Computed values

Calculations on zinc aluminate spinel (uniaxial strain ∥ [110]: -0.75%) with rigid-ion Morse (force field) yield an energy difference ΔE with respect to the unstrained lattice of 0.403 meV per atom and a uniaxial stress (+ tensile, − compressive) of -1.858 GPa.

With HSEsol, we obtain for Sr2GeO4 (I4/mmm) (+0.5% biaxial strain in the (001) plane) a computed energy band gap of 4.39 eV.

With r2SCAN+rVV10, we obtain for Zn₂AgAu₃ (P4/mmm, #123) a volume per atom of 15.9 Å^3/atom.

As measured, Ir3Ti (Pm-3m) has a = 3.847 Å (L1_2). Calculations on L12 Ir₃Ti (Pm3̄m, #221) with DFT (r2SCAN) yield a lattice parameter a of 3.851 angstrom, a volumetric mass density of 18.16 g/cm^3, a ⟨d_NN⟩ of 2.723 angstrom, a smallest first-neighbour distance of titanium of 2.723 angstrom and a maximum first-shell bond length around titanium of 2.723 angstrom.

Calculations on AgCdScSe3 (Cm) with PET-OMat-S (machine-learned potential) yield a volume per atom of 28.8 Å^3/atom.

Calculations on PbSrSO₆ (P312, #149) (using the SrGeSO₆ cell parameters) with DFT (PBEsol) (remark: without LO-TO splitting) yield a highest-frequency Γ mode without LO–TO splitting of 795 cm-1.

Calculations on CoMnSi₄ (P4/mmm, #123) with DFT (r2SCAN) yield a min. optical phonon freq. at Γ (imag. as negative) of 112.8 cm-1.

Calculations on Co₂YSiAs (I4mm, #107) with DFT (PBEsol) (remark: without LO-TO splitting) yield a highest-frequency Γ mode without LO–TO splitting of 399 cm-1.

With DFT (PBEsol), we obtain for TaSbO₅ (P4/nmm, #129) a C33 of 257.7 GPa, a C44 of 41.16 GPa, a ν_VRH of 0.341, a longitudinal wave velocity of the polycrystalline aggregate of 5.447 km s⁻¹, a speed of sound (shear waves, polycrystal) of 2.674 km s⁻¹ and a Debye temperature from elastic constants of 371.2 K.

With r2SCAN+rVV10, we obtain for Ge₂SSe₂Te (P3m1, #156) a min. optical phonon freq. at Γ (imag. as negative) of 23.72 cm-1.

With DFT (PBEsol), we obtain for Zn₃Sc₂Ge (R3̄m, #166) (remark: without LO-TO splitting) a highest-frequency Γ mode without LO–TO splitting of 285 cm-1.

Calculations on Nb2W (I4/mmm) with rMS-RPBEl yield a volume per atom of 17.1 Å^3/atom.